DFT results

A (11-2)-oriented surface of Tc2MoV8 (#12) was studied in r²SCAN, where its surface formation energy equals 3.19 J/m2. Within r²SCAN, LiSi3P3 (#26) is found to have a density ρ of 2.24 g cm⁻³, a decomposition energy (negative if stable) of 51 meV/atom and an energy of cohesion of 3.95 eV per atom. Within r²SCAN, VFeSb (F-43m) is found to have a net spin moment of 0.00 Bohr magnetons per atom. Within r²SCAN+rVV10, the (010) surface of GdCrB4 (Pbam) is found to have a surface formation energy of 3.18 J/m2. Within r²SCAN, HfScNaO4 (#26) is found to have a density ρ of 6.11 g cm⁻³, a decomposition energy (negative if stable) of 10 meV/atom and an energy of cohesion of 6.66 eV per atom. Within r²SCAN, Li2GeTe3 (#9) is found to have a net spin moment of 0.00 Bohr magnetons per atom. Within r²SCAN, harmonic, ZrNiSi2 (Cmcm) is found to have a lowest zone-center optical phonon frequency from r2SCAN (imaginary modes shown as negative) of 121 cm^-1, a highest q = 0 phonon frequency from the analytic part of the r2SCAN dynamical matrix of 497 cm^-1, a lowest r2SCAN vibrational frequency among modes that double the unit cell (negative for an imaginary mode) of 59 cm^-1, a largest imaginary phonon frequency (r2SCAN, given as negative, 0 if none) of 0 cm^-1, a highest lattice vibrational frequency from the r2SCAN meta-GGA of 514 cm^-1 and a mode-averaged phonon frequency ω_avg from the r2SCAN meta-GGA of 261 cm^-1. A (001)-oriented surface of Ru2ThGe2 (#139) was studied in r²SCAN, where its surface formation energy equals 1.34 J/m2.